Computed values

Calculations on GaSiO3 in P-31m with r²SCAN yield a nearest neighbours (Si–O) of 1.77 Å and a nearest neighbours (Ga–O) of 1.91 Å.
Calculations on barium copper oxide (BaCuO2) in #63 with r²SCAN yield a nearest neighbours (Cu–O) of 1.96 Å and a nearest neighbours (Ba–O) of 2.74 Å.
Calculations on Li2SiO3 in #36 with r²SCAN yield a nearest neighbours (Si–O) of 1.59 Å and a nearest neighbours (Li–O) of 1.92 Å.
With r²SCAN, we obtain for Ho3LiGe2O8F2 in #15 a nearest neighbours (Ge–O) of 1.74 Å, a nearest neighbours (Li–O) of 2.08 Å and a nearest neighbours (Ho–F) of 2.21 Å.
Calculations on ordered Mg0.5Hg0.5Te in #31 with r²SCAN+rVV10 yield a nearest neighbours (Mg–Te) of 2.78 Å and a nearest neighbours (Hg–Te) of 2.82 Å.
Calculations on ordered Hg0.8Cd0.2S in #156 with r²SCAN+rVV10 yield a nearest neighbours (Cd–S) of 2.53 Å and a nearest neighbours (Hg–S) of 2.55 Å.
With r²SCAN, we obtain for YSnF7 in P21/c a nearest neighbours (Sn–F) of 1.96 Å and a nearest neighbours (Y–F) of 2.17 Å.
With r²SCAN, we obtain for SrPt2O6 in P-31m a nearest neighbours (Pt–O) of 1.97 Å and a nearest neighbours (Sr–O) of 2.52 Å.
With r²SCAN, we obtain for calcium magnesium oxide (Ca3MgO4) in #65 a nearest neighbours (Mg–O) of 2.26 Å and a nearest neighbours (Ca–O) of 2.33 Å.
Calculations on Tl2AlF5 in Cmcm with r²SCAN yield a nearest neighbours (Al–F) of 1.79 Å and a nearest neighbours (Tl–F) of 2.90 Å.
Calculations on BaZnO2 in Cmcm with r²SCAN yield a nearest neighbours (Zn–O) of 1.97 Å and a nearest neighbours (Ba–O) of 2.75 Å.
With r²SCAN, we obtain for AlLaTeO6 in #163 a nearest neighbours (Al–O) of 1.91 Å, a nearest neighbours (Te–O) of 1.92 Å and a nearest neighbours (La–O) of 2.46 Å.
With r²SCAN+U, we obtain for lanthanum magnesium chromium oxide (La2MgCrO6) in #12 a nearest neighbours (Cr–O) of 1.89 Å, a nearest neighbours (Mg–O) of 2.03 Å and a nearest neighbours (La–O) of 2.37 Å.
Calculations on ordered BaHf0.5Ti0.5O3 in #99 with r²SCAN yield a nearest neighbours (Ti–O) of 1.80 Å, a nearest neighbours (Hf–O) of 2.07 Å and a nearest neighbours (Ba–O) of 2.86 Å.
With r²SCAN, we obtain for FeThAsN in #129 a nearest neighbours (Th–N) of 2.34 Å and a nearest neighbours (Fe–As) of 2.45 Å.
With r²SCAN+U, we obtain for NdVO3 in P-1 a nearest neighbours (V–O) of 1.98 Å and a nearest neighbours (Nd–O) of 2.34 Å.